Calculated properties

Σ5 (110)/(7-10)[001] asymmetric tilt grain boundary in bcc W | RPBE (remark: the same calculation in r2SCAN missed its lab check) | γ_GB 2.569 J/m²
the asymmetric 35.4° grain boundary (1 -4 1)/(-11 -4 5) (Σ27) in fcc Cu | PBEsol (remark: not checked against measurements) | γ_GB 1.08 J/m²
Σ73 (830)[001] symmetric tilt grain boundary in fcc Rh | r2SCAN (remark: this method missed its lab check) | γ_GB 1.603 J/m² | excess volume per area, ΔV/A 0.37 angstrom
Σ79 (10 7 3)[-111] symmetric tilt grain boundary in bcc Mo | r2SCAN (remark: this method missed its lab check) | γ_GB 2.103 J/m² | excess volume per area, ΔV/A 0.26 angstrom
fcc Al Σ99 [1-10](557) symmetric tilt grain boundary | PBEsol (remark: the same calculation in r2SCAN missed its lab check) | γ_GB 0.446 J/m²
Σ17 (530)[001] symmetric tilt grain boundary in bcc Nb | r2SCAN (remark: this method missed its lab check) | γ_GB 1.072 J/m² | excess volume per area, ΔV/A 0.19 angstrom
Σ75 (7-51)[11-2] symmetric tilt grain boundary in fluorite CoSi2 | PBEsol (remark: not checked against measurements; may include another fault beside the boundary; a lower structure may exist; may depend on the cell's size) | γ_GB 1.128 J/m²
the Σ5 (210)[001] symmetric tilt grain boundary in CsCl-type RhAl | PBEsol (remark: not checked against measurements) | γ_GB 1.654 J/m²